| compound | space group | system | theory | remark | result |
|---|---|---|---|---|---|
| hydroxylated monoclinic HfO2(-111), with 2.3 terminal OH and 2.3 bridging OH per nm² | - | O atom (bonded to Mo) of intact adsorbed MoOCl4, coverage 0.76 per nm² | r²SCAN on r²SCAN+rVV10 geometries | partly dissociated, with a bond stretched by over 18%; a bond of the surface opens; less sure, as electrons probably drifted into a level that the hole pulls down | net Bader charge of the core-ionized oxygen atom, core-hole charge included -0.51 e; number of electrons gained by the adsorbate on core-hole formation from Bader analysis, which overestimates the charge transfer 0.33 |
| (101) surface of α-cristobalite SiO₂ with a single-silanol density of 4.9 nm⁻² | - | surface O atom (bonded to Si, and to Zr of the adsorbate; 0.3 Å below the adsorbate-free surface's top heavy atom) beside the adsorbed product of the step O-ZrCl3* + NH3 → O-ZrCl2(NH2)* + HCl (earlier: ZrCl4 binds at O-H and loses Cl as HCl), coverage 0.61 per nm² | r²SCAN on r²SCAN+rVV10 geometries | the product may have lower forms | ground-state Bader charge of O -1.45 e; net Bader charge of the core-ionized oxygen atom, core-hole charge included -0.84 e |
| a-Al₂O₃ with OH coverage of 7.2 nm⁻² | - | O atom (in C2F3O2; bonded to C; accepting 2 H bonds from O) of reacted CF3COOH (split into C2F3O2 (on Al) and H (on O)), coverage 0.90 per nm² | r²SCAN on r²SCAN+rVV10 geometries | one small patch, and a learned potential made the glass; the surface is metastable, as it has a lower form; other products may be lower | ground-state Bader charge of O -1.23 e; net Bader charge of the core-ionized oxygen atom, core-hole charge included -0.69 e; number of electrons gained by the adsorbate on core-hole formation from Bader analysis, which overestimates the charge transfer 0.13 |
| tetragonal hafnium silicate | #141 | F(O)–Hᵢ center, charge 0 | r²SCAN | - | atoms-in-molecules (AIM) charge of one oxygen atom 4.8 Å from the defect's center -1.48 e |
| a-InGaZnO₄ with OH coverage of 6.9 nm⁻² | - | surface O atom (bonded to Ga, and to Si of the adsorbate; 0.4 Å above the adsorbate-free surface's top heavy atom) beside the adsorbed product of the step O-H* + SiMe3(NMe2) → O-SiMe3* + HNMe2, coverage 0.86 per nm² | r²SCAN on r²SCAN+rVV10 geometries | one small patch, and a learned potential made the glass; the surface is metastable, as it has a lower form; the product may have lower forms | ground-state Bader charge of O -1.47 e; net Bader charge of the core-ionized oxygen atom, core-hole charge included -0.83 e |
| β-gallium(III) oxide | - | point defect Se(O), charge 0, on the O site with 3 Ga at 1.84 to 1.94 Å | r²SCAN | - | mean Bader charge on 4 O atoms at 3.2 Å from the defect centre -1.29 e |
| orthorhombic Hf₀.₅Zr₀.₅O₂ MIM structure (W(001) electrodes, O excess of 6.0 atoms/nm²) | - | O atom (bonded to 2 Zr at 2.02 to 2.04 Å and 1 W at 2.17 Å; 2.7 Å from the defect's centre; 2.1 Å into the orthorhombic Hf0.5Zr0.5O2 from the electrode's outer plane that the polarization points towards) at Cl on O's site (1.5 Å into the orthorhombic Hf0.5Zr0.5O2 from the electrode's outer plane that the polarization points towards) in a stack | r²SCAN | one small model of the interface; the stack has a lower, rebuilt form; includes a wider rearrangement of the stack | ground-state Bader charge of O -1.29 e; increase in electron population on the core-hole atom from states within about 1 eV of the Fermi energy -0.01 |
| cubic magnesium oxide | #225 | point defect Ti(Mg), charge +2, atom: O with 1 Ti at 1.99 Å and 5 Mg at 2.15 to 2.27 Å, 2.0 Å from the defect | r²SCAN | - | ground-state Bader charge of O -1.52 e; Δq_Bader(O) relative to the pristine bulk 0.15 e |
| Ir(111), with a quarter layer of O in fcc hollows (2×2) | - | O atom (in C4O4W; bonded to C; O-C 1.17 Å) of reacted W(CO)6 (split into C4O4W (on Ir and O) and 2 × CO (on Ir)), coverage 0.98 per nm² | r²SCAN on r²SCAN+rVV10 geometries | other products may be lower | ground-state Bader charge of O -1.11 e; net Bader charge of the core-ionized oxygen atom, core-hole charge included -0.72 e; number of electrons gained by the adsorbate on core-hole formation from Bader analysis, which overestimates the charge transfer 0.87 |
| Ru(0001)-(2×2) with 0.25 ML of O in hcp sites | - | surface O atom (bonded to 3 Ru, and to Hf of the adsorbate; 0.1 Å above the adsorbate-free surface's top heavy atom) beside intact adsorbed HfF4, coverage 0.99 per nm² | r²SCAN on r²SCAN+rVV10 geometries | - | ground-state Bader charge of O -1.04 e; net Bader charge of the core-ionized oxygen atom, core-hole charge included -0.73 e |
| monoclinic HZO | #7 | point defect Al(Zr), polar orthorhombic phase, Hf and Zr in alternate (001) planes, charge -1 | r²SCAN | - | mean Bader charge on 2 O atoms at 1.9 Å from the defect centre -1.42 e; mean Bader charge on 3 O atoms at 2.0 Å from the defect centre -1.41 e; atoms-in-molecules (AIM) charge of one oxygen atom 2.1 Å from the defect's center -1.38 e; atoms-in-molecules (AIM) charge of one oxygen atom 2.8 Å from the defect's center -1.27 e; atoms-in-molecules (AIM) charge of one hafnium atom 3.2 Å from the defect's center 2.65 e; atoms-in-molecules (AIM) charge of one oxygen atom 3.2 Å from the defect's center -1.31 e |